formula & symmetry & case & method & remark & result \\
\hline
amorphous Al2O3 on an amorphous InGa3Zn2O8 substrate & - & Al atom (bonded to 4 O at 1.74 to 1.81 Å; 1.4 Å into the amorphous Al2O3 from the interface) in a stack & r2SCAN ΔSCF on HSE06 geometries & atoms' shifts narrowly missed their lab check; one small model of the interface; the frozen core made Al's shifts 12% off in test molecules & Al 2p XPS peak shift towards higher binding energy from the average position inside the amorphous Al2O3 -0.14 eV \\
aqueous reaction HF + H6F2O4Si4 (SMILES F[Si]1(F)O[SiH2]O[SiH2]O[SiH2]O1) → SiF3(OSiH2OSiH2OSiH2OH) & - & undissociated molecules at 1 mol/L in pure water, no explicit solvent & ωB97M-V/C-PCM//B3LYP-D4 & checked against only a few measurements & change in Gibbs energy on reaction at 25 °C 12.9 kJ mol⁻¹ \\
bare TiN(100) & - & reaction Hf(NMe2)4 → C8H23HfN4* + H* (by C-H scission, on the surface's metal atoms; Hf(NMe2)4 = tetrakis(dimethylamido)hafnium) at a full inhibitor layer of 3-hexyne (bound by hexyne → C6H9* + ½ H2; 2.8 per nm²), 1.78 nm² cell & rev-vdW-DF2//r2SCAN+rVV10 & not checked against measurements; a product has no bond to the surface, and might desorb; its electronic state is in doubt & final-state energy with products adsorbed, relative to reactants at infinite separation 1.12 eV \\
SiH4 adsorbed on a bare TiSi2 (C54) (001) slab & - & coverage 0.64 per nm², intact & optB88-vdW & the slab relaxes otherwise than in r2SCAN+rVV10; the thin slab distorts; the surface is metastable, as it has a lower form & shortest bond length between an Si atom of the adsorbate and an Ti atom of the surface 2.65 Å \\
gas-phase formation of GeCl3SiHCl2 and HCl from GeCl4 and SiH2Cl2 by silylation & - & - & transition-state theory with Eckart tunneling on ωB97M-V//ωB97X-D3(BJ) & not checked against measurements & log10 of the high-pressure-limit rate constant (cm³ molecule⁻¹ s⁻¹) at 100 °C -49.8; log10 of the high-pressure-limit rate constant (cm³ molecule⁻¹ s⁻¹) at 200 °C -42.3; log10 of the high-pressure-limit rate constant (cm³ molecule⁻¹ s⁻¹) at 300 °C -37.3; log10 of the high-pressure-limit rate constant (cm³ molecule⁻¹ s⁻¹) at 400 °C -33.8 \\
3C-carborundum & F-43m & C vacancy defect neighboring H at an interstitial site, 3C polytype, charge 0, spin 1/2, about C2v symmetry, nucleus: Si with 4 C at 1.87 to 1.89 Å, 3.0 Å from the atom with the most spin, mean of 4 alike & r2SCAN on HSE06 geometries & - & spin density integrated over the atom's Voronoi cell 0.009 electrons \\
MoBr3 on N-precovered Mo(110) (8.0 N/nm²) & - & 1.12 nm² cell & RPBE//rev-vdW-DF2 & the same calculation in rev-vdW-DF2 missed its lab check on clean surfaces; an adsorbed state may be short-lived & adsorption energy ΔE_ads (exothermic negative) -2.15 eV \\
H transfer to the surface (H2O* → OH* + H*) on the Si-terminated CoSi2(111) slab with a preadsorbed O layer of 10.8 atoms nm⁻² & - & 1.12 nm² cell & r2SCAN+rVV10//rev-vdW-DF2 & the same calculation in rev-vdW-DF2 missed its lab check on clean surfaces' barriers; the layer has a lower arrangement that the search missed; the barrier may be too high, as the path starts above the reactants' lowest state; the surface itself rearranges; counts from the reactant's rearranged layer; the top may be too high, as its layer is in a higher form than the reactant's; may include a further rebuilding of the surface & apparent activation energy relative to the gas-phase reactant 0.74 eV; difference in gas-referenced transition-state energy between the covered and clean surfaces (covered − clean) 0.82 eV \\